First-principles data

Crystal & Case & Functional & Remark & Result \\
\hline
bare, unpassivated ($\bar{1}$11) surface of the monoclinic polymorph of HfO$_{2}$ & I atom (bonded to 2 Hf of the surface) of reacted SiI4 (split into I3Si (on Hf and O) and I (on Hf)), adsorption density 0.76 nm⁻² & r²SCAN ΔSCF on r²SCAN+rVV10 geometries & not checked against measurements; other products may be lower & core-level I 3d5/2 binding-energy shift (relative to I bonded to Si in gaseous SiI4) -2.56 eV; initial-state part of the I 3d5/2 shift (relative to I bonded to Si in gaseous SiI4) -1.46 eV; final-state (screening) part of the I 3d5/2 shift (relative to I bonded to Si in gaseous SiI4) -1.10 eV \\
clean Cu$_{2}$O(111) slab & I atom (in H2ISi; bonded to Si, and to Cu of the surface) of reacted SiH2I2 (split into H2ISi (on Cu and O) and I (on Cu)), adsorption density 0.81 nm⁻² & PBEsol ΔSCF on r²SCAN+rVV10 geometries & not checked against measurements; another termination may be more stable; the surface is metastable, as it has a lower form; includes a rearrangement of the slab; other products may be lower & core-level I 3d5/2 binding-energy shift (relative to I bonded to Si in gaseous SiH2I2) -0.89 eV \\
TiN(111), with a full layer of NH in the places of the next N & I atom (in I3Ti; bonded to Ti; accepting an H bond from N; one of 3 alike) of the adsorbed product of the step N-H* + TiI4 → N-TiI3* + HI, coverage 1.08 per nm² & r²SCAN ΔSCF on r²SCAN+rVV10 geometries & not checked against measurements; an idealized termination; the product may have lower forms & core-level I 3d5/2 binding-energy shift (relative to I bonded to Ti in gaseous titanium tetraiodide, after adding the adsorbate-free surface's work function) -5.16 eV; initial-state part of the I 3d5/2 shift (relative to I bonded to Ti in gaseous titanium tetraiodide, after adding the adsorbate-free surface's work function) -3.50 eV; final-state (screening) part of the I 3d5/2 shift (relative to I bonded to Ti in gaseous titanium tetraiodide, after adding the adsorbate-free surface's work function) -1.66 eV \\
bare Mo(110) surface & I atom (bonded to H, and to 2 Mo of the surface) of intact adsorbed HI, adsorption density 0.89 nm⁻² & PBEsol ΔSCF on r²SCAN+rVV10 geometries & not checked against measurements; at best metastable, as a reacted form is lower & core-level I 3d5/2 binding-energy shift (relative to I bonded to H in gaseous HI, after adding the adsorbate-free surface's work function) -1.88 eV \\